DFT (r2SCAN) gives the Mössbauer hyperfine parameters of 193Ir in Zr<sub>2</sub>Ir<sub>4</sub>GaSi<sub>3</sub> [P-4m2, no. 115] a site-averaged isomer shift δ<sub>IS</sub> (rel. to Ir metal) of 0.60 mm/s.

DFT (r2SCAN) predicts that the Mössbauer hyperfine parameters of 193Ir in FeNi<sub>2</sub>Ir<sub>3</sub> [C2/m, no. 12] has a site-averaged isomer shift δ<sub>IS</sub> (rel. to Ir metal) of 0.67 mm/s.

DFT (r2SCAN) predicts that the Mössbauer hyperfine parameters of 193Ir in Fe<sub>3</sub>Co<sub>2</sub>Ir<sub>4</sub> [C2/m, no. 12] has a site-averaged isomer shift δ<sub>IS</sub> (rel. to Ir metal) of 0.71 mm/s.

DFT (r2SCAN) gives the Mössbauer hyperfine parameters of 193Ir in ThIr<sub>2</sub>Si<sub>2</sub> [P4/nmm, no. 129] a site-averaged isomer shift δ<sub>IS</sub> (rel. to Ir metal) of 0.55 mm/s.

DFT (r2SCAN) predicts that the Mössbauer hyperfine parameters of 193Ir in Sc<sub>4</sub>Ir<sub>3</sub>Pd [P4/mmm, no. 123] has a site-averaged isomer shift δ<sub>IS</sub> (rel. to Ir metal) of 1.38 mm/s.

DFT (r2SCAN) gives the Mössbauer hyperfine parameters of 193Ir in Sr<sub>2</sub>Ir<sub>4</sub>GaSi<sub>3</sub> [P-4m2, no. 115] a site-averaged isomer shift δ<sub>IS</sub> (rel. to Ir metal) of 0.64 mm/s.

DFT (r2SCAN) gives the Mössbauer hyperfine parameters of 193Ir in Ir<sub>7</sub>Zn<sub>5</sub>B<sub>3</sub> [Pmma, no. 51] a site-averaged isomer shift δ<sub>IS</sub> (rel. to Ir metal) of -0.69 mm/s.

DFT (r2SCAN) predicts that the Mössbauer hyperfine parameters of 193Ir in La<sub>2</sub>ZrIr<sub>3</sub>Ge<sub>4</sub> [P-4m2, no. 115] has a site-averaged isomer shift δ<sub>IS</sub> (rel. to Ir metal) of 0.41 mm/s.

DFT (r2SCAN) gives the Mössbauer hyperfine parameters of 193Ir in LaIr<sub>2</sub>Si<sub>4</sub> [Pnma, no. 62] a site-averaged isomer shift δ<sub>IS</sub> (rel. to Ir metal) of 0.55 mm/s.

DFT (r2SCAN) gives the Mössbauer hyperfine parameters of 193Ir in CaIrIn<sub>2</sub> [Pnma, no. 62] a site-averaged isomer shift δ<sub>IS</sub> (rel. to Ir metal) of 0.12 mm/s.

DFT (r2SCAN) predicts that the 193Ir Mössbauer spectrum of CrRuIr6 [P4/mmm] has a site-averaged isomer shift δ<sub>IS</sub> (rel. to Ir metal) of 0.50 mm/s.

DFT (r2SCAN) predicts that the Mössbauer hyperfine parameters of 193Ir in La<sub>2</sub>Ir<sub>3</sub>PtGa<sub>4</sub> [P-4m2, no. 115] has a site-averaged isomer shift δ<sub>IS</sub> (rel. to Ir metal) of 0.66 mm/s.